DFT results

## (110) post-perovskite CaIrO3 surface, 12.1-Å-thick slab
DFT-PBEsol results
vacuum work function: 4.79 eV

## VMn5Ga4 (space group P4/mmm), (101) surface, 11.1 Å film
WC results
remark: doubtful
vacuum work function: 3.64 eV

## cubic PtIn2 intermetallic (space group #225), (311) face, 5.8-Å-thick slab
DFT-r2SCAN results
vacuum work function: 4.36 eV

## TiRuRhZn intermetallic, film, in (110) orientation,, ~8 Å thick, outermost Rh replaced by Ir
DFT-r2SCAN results
vacuum work function: 4.72 eV

## rhombohedral Mg2Sc2Ag3 intermetallic (space group #166), (10-11) face, 8.1-Å-thick slab
HSE12s results
vacuum work function: 3.50 eV

## (101) tetragonal barium scandium arsenide BaScAs surface (space group #129), 7.9-Å-thick slab
DFT-HSE06 results
vacuum work function: 2.33 eV

## tetragonal Ti2Ag intermetallic (space group #139), (101) face, 14.1-Å-thick slab
DFT (LDA) results
vacuum work function: 3.24 eV

## (100) tetragonal YCuBC surface (space group #129), 5.3-Å-thick slab
DFT-HSE06 results
remark: doubtful
vacuum work function: 3.66 eV